Computed values

Q: What does one-shot HSE06 on r2SCAN+rVV10 orbitals and geometries give for an unsupported (001) nanosheet comprising 6 cationic layers of t-ZrO2 (P42/nmc) (indices for (a, b, c) = (3.6, 3.6, 5.2) Å, 4 H2O(ads) per 26 Å² on each side) (remark: the same calculation in r2SCAN+rVV10 missed its lab check; the bare film is only metastable; it may have no barrier to the lower form; only metastable)?
A: The energy change from the bare film (per H2O taken up, negative if favorable) is -0.704 eV.

Q: What does transition-state theory on r2SCAN+rVV10 give for the reaction AlMe2* → AlMe* + Me* (further dissociation; following AlMe3 → AlMe2* + Me*; the grafted Al is bonded to one N of the surface) on uncovered TiN(100) surface (lateral cell area of 1.16 nm²) (remark: not checked against measurements; its electronic state is in doubt; the saddle may be that of another motion)?
A: The log10 of the rate constant of crossing the barrier in s⁻¹ (100 °C) is -4.9, the log10 of the rate constant of crossing the barrier in s⁻¹ (200 °C) is -1.2, the log10 of the rate constant of crossing the barrier in s⁻¹ (300 °C) is 1.3 and the log10 of the rate constant of crossing the barrier in s⁻¹ (400 °C) is 3.0.

Task: estimate the ωB97M-V//ωB97X-D3(BJ) result for gaseous WEt4 (name: tetraethyltungsten) (remark: not checked against measurements).
Answer: adiabatic ionization energy (the cation is rearranged) 6.12 eV

Q: What does DFT-HSE06 give for K on Be's site in wurtzite BeO [P63mc] (remark: not checked against measurements)?
A: The emission width at 300 K (electron capture at charge 0) is 0.92 eV.